Computed values

the gas-phase dissociative electron attachment e⁻ + PtCl2(CO) → PtCl(CO) + Cl⁻ / ωB97M-V//ωB97X-D3(BJ) (remark: not checked against measurements) / 0 K thermochemical limit for the reaction: -1.19 eV
aqueous cleavage of the Si-H bond of Si(SiH3)(CH3)(OH)-H (a cluster model of silicon with carbon) by OH⁻, 3 further explicit waters, etchant at 1 mol/L, associative path / PBE0-D3(BJ)/SMD//B3LYP-D4 (remark: this method missed its lab check) / G_rel of the reactant complex (RC) at 25 °C, with the infinitely separated reactants set to zero: -8.5 kJ/mol / Gibbs free energy change at 25 °C from the separated reactants to transition state 1 (Si-O bond-forming step): 49.9 kJ/mol / ΔGIM relative to the sum of the isolated reactants (adduct intermediate, T = 25 °C): 34.7 kJ/mol / free energy of the second transition state (Si–H bond breaking with 2 hydrogen transfers) with respect to the isolated reactants at 25 °C: 48.7 kJ/mol / G_rel of the product complex (25 °C, reference: infinitely separated reactants): -75.6 kJ/mol
cubic MoZn6 [No. 225] / optB88-vdW//rev-vdW-DF2 (remark: not checked against measurements) / ΔfG at T = 200 °C within the harmonic approximation: -0.025 eV/atom / ΔfG at T = 300 °C within the harmonic approximation: -0.021 eV/atom / ΔfG at T = 400 °C within the harmonic approximation: -0.016 eV/atom
cubic W [No. 229], migration of the sulfur interstitial / RPBE on rescaled r2SCAN geometries (remark: not checked against measurements; the barrier differs much at the rougher settings that chose the path) / migration energy for three-dimensional diffusion excluding zero-point energy: 0.19 eV / 3D diffusion barrier with r2SCAN zero-point correction: 0.17 eV
gas-phase reaction In(NiPr2)3 → InH(NiPr2)2 + iPrN=CMe2 / r2SCAN-D4//PBE0-D3(BJ) (remark: not checked against measurements) / reaction enthalpy at 298 K: 59.3 kJ/mol
free-standing Hf0.5Zr0.5O2 slab (parent phase: monoclinic P21/c, orientation: (-111), cation layers: 5), Hf and Zr in alternate planes, with 4 H2O taken up on each face per 44 Å² cell / PBEsol on r2SCAN+rVV10 geometries (remark: the same calculation in r2SCAN+rVV10 missed its lab check) / specific surface energy (mean of both faces, relative to the crystal and free H2O at 0 K): -0.51 J/m2 / integral adsorption energy per H2O, starting from the uncovered film (negative for exothermic uptake): -1.125 eV
ZnO, nearest-neighbor Si_Zn–V_Zn pair, charge +1, spin 1/2, about C1 symmetry, nucleus: O with 3 Zn at 2.00 to 2.01 Å, with the most spin / r2SCAN on HSE06 geometries / nuclear quadrupole coupling constant of ¹⁷O: -7.09 MHz / Voronoi spin population of the atom: 0.579 electrons
gaseous NiOI, name: iodooxonickel / CCSD(T)//ωB97X-D3(BJ) (remark: not checked against measurements) / EA_adiab: 3.62 eV
HCOO adsorbed on Mo(110), 1.12 nm² cell / rev-vdW-DF2 (remark: at best metastable in rev-vdW-DF2; a forced packing, past saturation) / φ (coverage 12.5 nm⁻²): 6.24 eV / layer-averaged Bader charge of the adsorbates at a surface density of 12.5 nm⁻²: -0.72 e
gas-phase reaction AlCl2(Me-amd) → AlCl2 + Me-amd, Me-amd: N,N'-dimethylacetamidinato / r2SCAN-D4//PBE0-D3(BJ) (remark: not checked against measurements) / BDE_298: 489.0 kJ/mol
cubic YCu4In [No. 216], r2SCAN structure / hybrid DFT (HSE06) (remark: its Fermi surface is small, so slight doping could change this greatly) / Sharvin conductance per unit area through the (001) plane: 0.0113 ×10¹⁵ S/m² / Sharvin conductance per unit area through the (110) plane: 0.0118 ×10¹⁵ S/m² / Sharvin conductance per unit area through the (111) plane: 0.0119 ×10¹⁵ S/m²
gas-phase dissociative ionization e⁻ + SiHMe(OEt) → SiHMe⁺ + OEt + 2 e⁻ / CCSD(T)//ωB97X-D3(BJ) (remark: not checked against measurements; a structure keeps a stray imaginary mode) / 0 K thermochemical limit for the reaction: 12.16 eV
rutile SnO2, O_i defect, charge +1, spin 1/2, about C1 symmetry, nucleus: Sn with 6 O at 1.96 to 2.10 Å, 2.09 Å from the atom with the most spin / hybrid DFT (HSE06) / Voronoi spin population of the atom: 0.000 electrons / atomic s spin population ρs (PAW sphere): -0.001 electrons / atomic p spin population ρp (PAW sphere): -0.001 electrons / d contribution to the site's PAW-sphere spin magnetisation: 0.002 electrons / f-orbital spin population in the atom's PAW sphere: 0.001 electrons
amorphous HfO2 with 6.7 OH per nm², surface Hf atom (bonded to 6 O, and to I of the adsorbate; 3.1 Å below the adsorbate-free surface's top heavy atom) beside intact adsorbed HfI4, coverage 0.84 per nm² / PBEsol ΔSCF on r2SCAN+rVV10 geometries (remark: its lab check passed, but had no case like this; one small patch, and a learned potential made the glass; its calibration, in a metal, may not carry over; less sure for a transition metal in a compound) / Hf 4f7/2 XPS peak position on a binding-energy scale zeroed at the adsorbate-free surface's vacuum level and calibrated with one measured line: 20.53 eV
gas-phase reaction Hf(MeCp)2(CH3)2 + Si(NH2)4 → Hf(MeCp)2(CH3)(NH2) + Si(CH3)(NH2)3, second reactant: a molecular model of an amino group; surface modeled: silicon nitride / r2SCAN-D4//ωB97X-D3(BJ) (remark: not checked against measurements; another of the model's groups binds in the highest saddle, which may lie too low; part of the path wasn't followed, so the barrier may be higher) / Δ‡H at 298 K (singlet PES, referenced to separated reactants): 94.9 kJ/mol
the reaction CH2NC(CH3)NC* → CHNC(CH3)NC* + H* on Co(0001) / rev-vdW-DF2 (remark: not checked against measurements) / reaction energy with each species adsorbed separately: -0.24 eV